Calculated properties

PET-OMat-S (machine-learned potential) predicts that ordered Ga0.5Al0.5As0.25Sb0.75 [No. 156] has a formation enthalpy of -0.16 eV per atom. DFT (LDA) gives Mg2BeCd3Te6 [No. 156] (remark: doubtful: it includes the strain energy of another functional's geometry) a formation enthalpy of -0.45 eV per atom. DFT-r2SCAN predicts that BaZrSiO5 [No. 15] has a formation enthalpy of -3.39 eV per atom. SevenNet-0 (machine-learned potential) gives FeNi2S4 [No. 12] (remark: doubtful: it relaxed to a cell whose proportions differ from the given one's by over 8%) a formation enthalpy of -0.34 eV per atom.